Simulation summary

Task: estimate the r2SCAN meta-GGA result for Ag5Au4Sb (space group P-1).
Answer: avg. Bader charge (Ag) 0.16 e, avg. Bader charge (Au) -0.30 e and avg. Bader charge (Sb) 0.40 e

Task: estimate the r2SCAN+rVV10 result for Sr₃Te₂S (space group P-3m1, trigonal).
Answer: avg. Bader charge (Sr) 1.49 e, avg. Bader charge (Te) -1.47 e and avg. Bader charge (S) -1.55 e

Q: What does r2SCAN meta-GGA give for Ag₂AlGeS₄ (space group I-4, tetragonal)?
A: The avg. Bader charge (Ag) is 0.44 e, the avg. Bader charge (Al) is 2.33 e, the avg. Bader charge (Ge) is 1.08 e and the avg. Bader charge (S) is -1.07 e.

Task: estimate the r2SCAN+rVV10 result for C29H35NO6 (space group P1).
Answer: avg. Bader charge (C) 0.24 e, avg. Bader charge (H) 0.04 e, avg. Bader charge (O) -1.19 e and avg. Bader charge (N) -1.20 e

Task: estimate the r2SCAN meta-GGA result for NaScAs₂O₇ (space group C2, monoclinic).
Answer: avg. Bader charge (Na) 0.90 e, avg. Bader charge (Sc) 2.20 e, avg. Bader charge (As) 2.88 e and avg. Bader charge (O) -1.27 e

Task: estimate the r2SCAN+rVV10 result for NiSnSe4 (space group C2/m).
Answer: avg. Bader charge (Ni) 0.54 e, avg. Bader charge (Sn) 1.34 e and avg. Bader charge (Se) -0.47 e

Q: What does r2SCAN+rVV10 give for SrLa5Bi6 (space group C2/m)?
A: The avg. Bader charge (Sr) is 1.38 e, the avg. Bader charge (La) is 1.55 e and the avg. Bader charge (Bi) is -1.52 e.

Task: estimate the r2SCAN meta-GGA result for cementite-type Pd₃P.
Answer: avg. Bader charge (Pd) -0.02 e and avg. Bader charge (P) 0.06 e